Simulation summary

According to r2SCAN+rVV10, NaLuTi2O6 in Amm2 (under 7.5 GPa) (remark: doubtful: the k-points may have missed a band edge, or a crossing of bands) has an effective mass of electrons of 1.41 m0. According to HSE06@PBE, Pb3S2Se in I4/mmm (ε_biax = +2.4% in the (001) plane, all other strains zero) has a calculated minimum direct band gap of 0.922 eV.